Simulation summary

monoclinic HfO2(-111) fluorinated to 18.3 F atoms/nm², surface F atom (bonded to 2 Hf; 0.9 Å below the surface's top heavy atom; one of 9 alike)
functional: r2SCAN on r2SCAN+rVV10 geometries
remark: the surface is metastable, as it has a lower form
Bader charge on F in the ground state: -0.72 e
Bader charge of F with the core hole (hole charge included): -0.01 e
spread of initial-state F 1s binding-energy shifts over like sites (maximum minus minimum): 0.50 eV

amorphous Al2O3 bearing 7.2 fluorine atoms per square nanometer, F atom (bonded to Mo, and to Al of the surface) of intact adsorbed MoF6, surface coverage 0.90 nm⁻²
functional: r2SCAN on r2SCAN+rVV10 geometries
remark: one small patch, and a learned potential made the glass; the surface is metastable, as it has a lower form; at best metastable, as a reacted form is lower; less sure, as electrons probably drifted into a level that the hole pulls down
Bader charge of F with the core hole (hole charge included): -0.01 e
gain in QTAIM electron population of the adsorbate due to the core hole (exaggerates the charge transfer): 0.15